Relaxed structures from a DFT study of Ge on As's site at the As core of the 90° Shockley partial in BAs (F-43m)

They can include metastable forms and reference structures, such as a clean host or a free molecule. Learned potentials proposed many of the starting structures, and made any amorphous part.

The defect in the dipole's cell (As287B288Ge, charge -2, net moment 1 μB), relaxed in r2SCAN:
576
Lattice="16.5858 -16.6472 0.0114 18.557 16.6472 -0.0169 0 0 13.5337" pbc="T T T"
As 17.331 -14.205 0.024
B 19.242 -13.495 0.024
As 13.287 -11.445 0.016
As 19.155 -11.423 0.017
B 15.239 -10.739 0.018
B 21.071 -10.7 0.012
As 9.282 -8.683 0.015
As 15.205 -8.656 0.014
As 21.043 -8.646 0.01
B 17.162 -7.965 0.014
As 17.182 -5.888 0.015
As 22.991 -5.91 0.004
B 24.937 -5.252 0.018
B 7.257 -5.171 0.009
B 13.264 -5.175 0.01
B 19.145 -5.2 0.012
As 24.97 -3.2 0.022
As 7.19 -3.079 0.003
As 13.343 -3.088 0.011
As 19.23 -3.125 0.015
B 3.216 -2.429 0.024
B 15.357 -2.415 0.013
B 21.2 -2.445 0.006
As 15.574 -0.341 0.028
B 17.56 0.349 0.013
B 0.996 0.354 0.036
As 17.793 2.422 0.013
As 29.999 2.368 0.011
As 6.492 2.489 0.007
As 12.062 2.554 0.025
B 25.828 3.012 0.021
B 19.784 3.114 0.012
B 31.938 3.124 0.01
B 13.999 3.178 0.011
As 25.847 5.127 0.009
As 14.076 5.228 0.009
As 19.889 5.19 0.009
B 27.84 5.841 0.001
B 16.019 5.904 0.007
B 21.874 5.872 0.01
As 10.252 7.981 -0.007
As 16.052 7.965 0.005
As 21.905 7.958 0.007
B 12.194 8.634 0.01
B 17.994 8.661 0.003
B 23.875 8.653 0.008
As 12.186 10.67 0.021
As 17.976 10.732 0.001
As 23.859 10.75 0.002
B 14.106 11.376 -0.007
B 19.914 11.432 0.001
As 19.838 13.509 0.001
B 15.944 14.179 -0.009
B 26.917 -2.583 0.084
As 2.994 -0.338 0.067
B 6.743 0.394 0.078
As 27.218 -0.578 0.333
B 11.602 0.57 0.299
B 9.95 0.566 0.993
As 9.326 2.542 1.527
B 10.28 -5.125 1.649
As 10.304 -3.007 1.591
As 29.478 -0.551 1.555
B 7.364 5.972 1.644
As 14.411 -14.217 1.71
B 16.336 -13.501 1.714
As 16.239 -11.429 1.709
As 22.042 -11.394 1.694
B 12.256 -10.785 1.706
B 18.174 -10.729 1.708
As 12.237 -8.673 1.699
As 18.14 -8.658 1.705
As 23.933 -8.644 1.68
B 8.291 -7.965 1.708
B 14.212 -7.969 1.707
B 20.081 -7.958 1.703
B 25.875 -7.997 1.696
As 25.874 -5.967 1.705
As 14.231 -5.875 1.708
As 20.1 -5.893 1.703
As 8.29 -5.84 1.696
B 27.81 -5.326 1.737
B 16.214 -5.194 1.708
B 22.05 -5.212 1.699
As 4.244 -3.103 1.718
As 16.298 -3.113 1.712
As 22.123 -3.144 1.702
B 29.707 -2.578 1.691
B 24.078 -2.484 1.714
B 6.2 -2.365 1.73
B 12.386 -2.354 1.684
B 18.288 -2.427 1.706
As 18.486 -0.353 1.703
As 24.253 -0.402 1.694
B 20.49 0.335 1.683
B 33.24 0.344 1.688
B 14.692 0.364 1.729
As 14.898 2.44 1.705
As 20.746 2.406 1.697
As 3.642 2.455 1.708
B 28.872 2.975 1.698
B 16.861 3.125 1.704
B 22.786 3.068 1.697
B 5.519 3.197 1.689
B 11.177 3.308 1.686
As 28.829 5.114 1.692
As 16.964 5.197 1.699
As 22.859 5.16 1.698
As 11.204 5.311 1.693
B 24.861 5.83 1.712
B 13.142 5.936 1.699
B 18.927 5.891 1.699
As 13.16 7.971 1.703
As 18.965 7.967 1.696
As 24.877 7.951 1.7
B 15.09 8.658 1.697
B 20.924 8.662 1.696
As 15.072 10.713 1.695
As 20.91 10.745 1.695
B 16.994 11.42 1.692
B 22.864 11.456 1.695
As 16.92 13.487 1.686
B 18.831 14.199 1.691
As 18.623 16.291 1.699
As 27.809 -3.303 1.771
As 12.727 -0.283 1.769
B 3.968 0.376 1.77
As 26.744 2.308 1.756
As 6.035 -0.265 1.869
B 26.229 0.276 1.875
As 9.845 -0.237 3.029
B 8.349 3.28 3.249
B 9.404 -2.298 3.291
As 32.289 -0.38 3.35
B 30.261 0.301 3.32
As 8.331 5.302 3.314
As 17.334 -14.204 3.406
B 19.243 -13.49 3.408
As 13.282 -11.452 3.396
As 19.154 -11.424 3.399
B 15.237 -10.744 3.398
B 21.073 -10.717 3.393
As 9.279 -8.686 3.397
As 15.204 -8.662 3.396
As 21.041 -8.66 3.392
B 11.249 -7.955 3.386
B 17.163 -7.968 3.396
B 22.972 -7.973 3.378
As 17.184 -5.891 3.396
As 22.977 -5.932 3.39
As 11.257 -5.836 3.369
B 24.917 -5.299 3.393
B 13.252 -5.16 3.399
B 19.146 -5.199 3.395
B 7.308 -5.111 3.397
As 24.941 -3.272 3.403
As 30.64 -3.205 3.404
As 13.31 -3.064 3.409
As 19.232 -3.127 3.395
As 7.297 -2.974 3.393
B 3.198 -2.433 3.401
B 15.34 -2.408 3.407
B 21.197 -2.441 3.394
As 21.378 -0.367 3.39
As 2.974 -0.34 3.417
As 15.551 -0.334 3.443
B 23.346 0.289 3.393
B 0.999 0.355 3.394
B 11.788 0.396 3.444
B 17.558 0.35 3.413
As 17.796 2.423 3.395
As 23.721 2.354 3.42
As 29.969 2.375 3.374
As 12.025 2.482 3.373
As 6.47 2.559 3.395
B 13.975 3.142 3.393
B 19.789 3.114 3.389
B 31.926 3.114 3.377
As 25.844 5.12 3.426
As 14.063 5.207 3.389
As 19.893 5.192 3.388
B 27.839 5.834 3.392
B 16.012 5.891 3.39
B 21.88 5.876 3.387
B 10.251 5.973 3.377
As 10.252 7.997 3.387
As 16.047 7.956 3.387
As 21.914 7.969 3.385
B 12.196 8.64 3.398
B 17.989 8.655 3.387
B 23.89 8.672 3.387
As 12.188 10.672 3.412
As 17.972 10.727 3.384
As 23.886 10.784 3.383
B 14.103 11.386 3.393
B 19.908 11.427 3.384
As 19.829 13.502 3.381
B 15.94 14.182 3.377
B 26.854 -2.601 3.466
B 25.817 2.999 3.463
As 26.61 -0.597 3.687
B 6.926 0.563 3.695
B 8.57 0.558 4.403
As 9.189 2.524 4.927
As 10.291 -3.007 5.041
As 24.273 -0.526 5.036
B 7.371 5.958 5.031
As 14.394 -14.221 5.091
B 16.327 -13.508 5.096
As 16.233 -11.434 5.092
As 22.039 -11.387 5.092
B 12.279 -10.754 5.088
B 18.17 -10.735 5.091
As 12.251 -8.658 5.079
As 18.135 -8.663 5.089
As 23.937 -8.648 5.066
B 8.288 -7.97 5.089
B 14.22 -7.961 5.086
B 20.075 -7.968 5.084
B 25.874 -7.981 5.086
As 25.872 -5.95 5.095
As 14.238 -5.874 5.085
As 20.09 -5.906 5.087
As 8.29 -5.847 5.085
B 27.81 -5.302 5.114
B 16.219 -5.194 5.087
B 22.033 -5.231 5.082
B 10.274 -5.127 5.067
As 27.797 -3.27 5.14
As 22.097 -3.178 5.088
As 4.224 -3.122 5.085
As 16.306 -3.117 5.089
B 24.035 -2.547 5.087
B 29.663 -2.503 5.084
B 6.158 -2.369 5.083
B 18.293 -2.426 5.087
B 12.337 -2.348 5.122
As 18.49 -0.351 5.093
As 29.486 -0.409 5.057
B 20.466 0.343 5.08
B 33.229 0.342 5.055
B 3.848 0.372 5.122
B 14.574 0.37 5.148
As 26.981 2.331 5.144
As 14.883 2.439 5.093
As 20.729 2.414 5.086
As 3.638 2.461 5.09
B 16.857 3.12 5.085
B 22.748 3.093 5.088
B 28.95 3.076 5.091
B 5.522 3.216 5.092
B 11.128 3.179 5.06
As 11.176 5.238 5.063
As 16.962 5.195 5.082
As 22.846 5.176 5.084
As 28.877 5.165 5.08
B 13.121 5.901 5.08
B 18.927 5.886 5.081
B 24.845 5.855 5.094
As 13.147 7.95 5.085
As 18.964 7.962 5.078
As 24.871 7.961 5.082
B 15.085 8.641 5.078
B 20.923 8.655 5.078
As 15.072 10.696 5.077
As 20.905 10.737 5.075
B 16.992 11.418 5.075
B 22.856 11.443 5.074
As 16.923 13.491 5.071
B 18.837 14.2 5.073
As 18.635 16.293 5.066
As 5.8 -0.286 5.173
As 12.495 -0.259 5.243
B 27.531 0.289 5.26
As 8.676 -0.266 6.406
B 9.135 -2.329 6.665
B 23.384 0.295 6.736
B 30.405 0.295 6.734
B 8.347 3.259 6.661
As 8.323 5.286 6.717
As 17.33 -14.206 6.791
B 19.241 -13.495 6.791
As 13.285 -11.446 6.783
As 19.154 -11.424 6.784
B 15.237 -10.739 6.785
B 21.07 -10.702 6.779
As 9.28 -8.685 6.782
As 15.203 -8.657 6.781
As 21.041 -8.649 6.777
B 11.254 -7.966 6.768
B 17.161 -7.966 6.781
B 22.976 -7.963 6.761
As 11.271 -5.858 6.751
As 17.18 -5.889 6.782
As 22.986 -5.917 6.773
B 24.929 -5.265 6.789
B 7.257 -5.171 6.776
B 13.263 -5.176 6.776
B 19.142 -5.2 6.779
As 24.959 -3.22 6.796
As 30.637 -3.215 6.764
As 7.19 -3.079 6.77
As 13.342 -3.089 6.778
As 19.225 -3.126 6.782
B 3.215 -2.429 6.791
B 15.355 -2.416 6.779
B 21.192 -2.443 6.776
As 21.388 -0.368 6.76
As 32.348 -0.375 6.755
As 2.993 -0.338 6.834
As 15.571 -0.341 6.792
B 17.553 0.349 6.776
B 0.993 0.354 6.802
B 6.744 0.394 6.845
As 17.791 2.422 6.779
As 23.728 2.358 6.756
As 29.994 2.367 6.782
As 6.492 2.489 6.773
As 12.063 2.554 6.792
B 25.816 3.006 6.787
B 19.78 3.115 6.777
B 31.934 3.123 6.776
B 14 3.178 6.777
As 25.842 5.123 6.772
As 14.076 5.228 6.776
As 19.888 5.191 6.775
B 27.836 5.838 6.768
B 16.02 5.904 6.773
B 21.872 5.873 6.777
B 10.25 5.95 6.752
As 10.252 7.981 6.759
As 16.052 7.964 6.772
As 21.905 7.959 6.773
B 12.192 8.639 6.776
B 17.994 8.66 6.77
B 23.875 8.652 6.775
As 12.183 10.677 6.79
As 17.976 10.732 6.768
As 23.859 10.749 6.769
B 14.103 11.38 6.76
B 19.914 11.432 6.768
As 19.838 13.509 6.768
B 15.94 14.181 6.76
B 26.894 -2.591 6.851
As 27.094 -0.585 7.079
B 11.603 0.57 7.065
B 9.95 0.566 7.76
As 29.449 -0.536 8.332
As 9.327 2.542 8.293
As 23.932 -8.647 8.446
B 10.28 -5.125 8.416
As 10.304 -3.007 8.357
B 7.363 5.97 8.41
As 14.408 -14.217 8.477
B 16.334 -13.502 8.481
As 16.238 -11.43 8.475
As 22.041 -11.396 8.461
B 12.254 -10.786 8.473
B 18.173 -10.731 8.474
As 12.236 -8.675 8.466
As 18.138 -8.659 8.471
B 8.29 -7.967 8.474
B 14.211 -7.97 8.474
B 20.079 -7.96 8.469
B 25.876 -8 8.463
As 25.874 -5.972 8.473
As 14.229 -5.876 8.475
As 20.097 -5.896 8.47
As 8.29 -5.841 8.463
B 27.806 -5.315 8.505
B 16.212 -5.195 8.475
B 22.045 -5.215 8.466
As 27.793 -3.289 8.548
As 4.244 -3.103 8.484
As 16.294 -3.114 8.479
As 22.115 -3.147 8.47
B 29.694 -2.564 8.458
B 24.066 -2.486 8.482
B 6.2 -2.365 8.496
B 12.386 -2.354 8.451
B 18.281 -2.427 8.474
As 18.463 -0.352 8.474
As 24.212 -0.397 8.454
As 12.728 -0.283 8.536
B 20.448 0.337 8.457
B 33.236 0.344 8.454
B 3.968 0.376 8.537
B 14.693 0.364 8.496
As 26.726 2.303 8.517
As 14.898 2.44 8.472
As 20.734 2.407 8.466
As 3.642 2.455 8.475
B 28.862 2.971 8.466
B 16.861 3.125 8.472
B 22.773 3.074 8.467
B 5.518 3.196 8.456
B 11.177 3.308 8.452
As 28.826 5.11 8.46
As 16.964 5.197 8.466
As 22.854 5.163 8.467
As 11.204 5.311 8.46
B 24.858 5.827 8.479
B 13.142 5.937 8.464
B 18.927 5.89 8.466
As 24.877 7.949 8.467
As 13.159 7.973 8.469
As 18.965 7.966 8.463
B 15.09 8.659 8.463
B 20.924 8.662 8.463
As 15.071 10.715 8.461
As 20.91 10.745 8.461
B 16.993 11.421 8.458
B 22.864 11.456 8.462
As 16.919 13.489 8.453
B 18.83 14.2 8.457
As 18.619 16.291 8.465
As 6.035 -0.266 8.636
B 26.173 0.284 8.657
As 9.846 -0.237 9.796
B 8.349 3.28 10.016
B 22.969 -7.978 10.145
As 11.257 -5.836 10.136
B 9.405 -2.299 10.058
As 21.349 -0.368 10.149
As 32.29 -0.379 10.121
B 23.298 0.288 10.136
B 30.27 0.3 10.083
As 29.969 2.374 10.139
As 12.025 2.482 10.14
B 31.925 3.115 10.144
As 8.331 5.302 10.081
B 10.251 5.972 10.144
As 23.886 10.783 10.15
As 19.829 13.502 10.147
B 15.938 14.183 10.143
As 17.334 -14.205 10.172
B 19.243 -13.491 10.174
As 13.282 -11.452 10.163
As 19.153 -11.425 10.166
B 15.236 -10.744 10.165
B 21.072 -10.719 10.159
As 9.279 -8.687 10.163
As 15.204 -8.662 10.163
As 21.039 -8.663 10.158
B 11.249 -7.955 10.153
B 17.161 -7.969 10.163
As 17.182 -5.893 10.163
As 22.974 -5.938 10.155
B 24.911 -5.308 10.156
B 13.252 -5.161 10.167
B 19.142 -5.201 10.162
B 7.309 -5.111 10.164
As 24.939 -3.287 10.165
As 30.636 -3.201 10.166
As 13.309 -3.064 10.176
As 19.225 -3.129 10.162
As 7.297 -2.974 10.159
B 26.834 -2.601 10.244
B 3.198 -2.433 10.168
B 15.338 -2.408 10.175
B 21.187 -2.444 10.16
As 2.973 -0.341 10.183
As 15.547 -0.334 10.214
B 0.998 0.355 10.16
B 11.788 0.396 10.211
B 17.55 0.351 10.187
As 23.712 2.35 10.182
As 17.794 2.423 10.165
As 6.47 2.558 10.162
B 25.817 2.996 10.232
B 13.975 3.142 10.16
B 19.786 3.115 10.16
As 25.842 5.116 10.194
As 14.063 5.208 10.155
As 19.892 5.193 10.157
B 27.838 5.833 10.159
B 16.012 5.891 10.157
B 21.878 5.878 10.156
As 10.252 7.996 10.154
As 16.047 7.956 10.153
As 21.913 7.969 10.153
B 12.196 8.642 10.163
B 17.989 8.655 10.154
B 23.89 8.671 10.155
As 12.188 10.675 10.178
As 17.972 10.727 10.15
B 14.102 11.389 10.159
B 19.908 11.427 10.151
Ge 26.565 -0.586 10.511
B 6.926 0.563 10.462
B 8.57 0.558 11.17
As 24.292 -0.545 11.708
As 9.188 2.524 11.694
As 12.253 -8.656 11.846
As 23.937 -8.648 11.833
B 22.031 -5.235 11.847
B 10.274 -5.127 11.834
As 22.093 -3.185 11.849
As 10.291 -3.007 11.808
B 24.024 -2.561 11.839
B 29.661 -2.503 11.848
B 6.158 -2.369 11.849
As 29.49 -0.405 11.818
B 33.236 0.342 11.821
B 11.127 3.179 11.827
As 11.176 5.238 11.831
As 28.881 5.17 11.846
B 13.121 5.901 11.847
B 18.927 5.887 11.849
B 7.371 5.958 11.798
As 18.964 7.963 11.846
B 15.085 8.64 11.844
B 20.923 8.655 11.846
As 15.073 10.696 11.841
As 20.905 10.738 11.842
B 16.993 11.418 11.841
B 22.856 11.443 11.841
As 16.924 13.49 11.835
B 18.838 14.2 11.84
As 18.638 16.293 11.833
As 14.396 -14.221 11.857
B 16.327 -13.508 11.862
As 16.233 -11.434 11.859
As 22.039 -11.387 11.859
B 12.281 -10.75 11.854
B 18.17 -10.735 11.858
As 18.134 -8.664 11.856
B 8.288 -7.97 11.856
B 14.221 -7.96 11.853
B 20.074 -7.969 11.851
B 25.874 -7.981 11.854
As 25.875 -5.95 11.86
As 14.239 -5.873 11.852
As 20.089 -5.909 11.853
As 8.29 -5.847 11.852
B 27.815 -5.306 11.885
B 16.219 -5.193 11.855
As 27.796 -3.276 11.898
As 4.224 -3.122 11.852
As 16.306 -3.117 11.857
B 18.293 -2.426 11.855
B 12.337 -2.348 11.89
As 18.492 -0.351 11.866
As 5.799 -0.286 11.94
B 20.471 0.342 11.851
B 3.847 0.371 11.888
B 14.574 0.371 11.918
As 26.993 2.336 11.919
As 14.883 2.439 11.861
As 20.731 2.413 11.855
As 3.638 2.461 11.856
B 16.856 3.121 11.854
B 22.752 3.091 11.853
B 28.955 3.084 11.856
B 5.522 3.216 11.859
As 16.962 5.196 11.85
As 22.848 5.175 11.852
B 24.847 5.853 11.862
As 13.148 7.95 11.85
As 24.871 7.96 11.85
As 12.495 -0.259 12.012
B 27.542 0.308 12.052
As 8.676 -0.266 13.173
B 9.135 -2.329 13.432
B 8.346 3.259 13.428
B 11.255 -7.965 13.535
B 22.979 -7.959 13.528
As 11.271 -5.857 13.518
As 30.642 -3.22 13.523
As 21.434 -0.373 13.512
As 32.36 -0.376 13.52
B 23.472 0.286 13.468
B 30.42 0.295 13.49
As 23.752 2.359 13.514
As 8.322 5.286 13.484
B 10.249 5.95 13.519
